Simulation summary

HISS predicts that C30H20 (P-1) has a calculated E<sub>g</sub> of 2.28 eV.
BLYP gives rhombohedral Ba<sub>6</sub>Re<sub>2</sub>N<sub>6</sub>O (R-3) an electronic density of states near the Fermi level (within about 0.4 eV) of 0.564 states/eV per atom and a highest spin moment of any atom of 0.000 μ_B.
PBEsol predicts that Hg2Be3Se3Te2 (Cm) (+2% uniaxial strain along [010], other dimensions held) has an average electron effective mass of 0.11 m0.
r2SCAN gives tetragonal Cu<sub>2</sub>NiSn (P4/mmm) (-3% uniaxial strain along [110]) (remark: without LO-TO splitting) a highest phonon wavenumber at q = 0 (without LO–TO splitting) of 250 cm-1.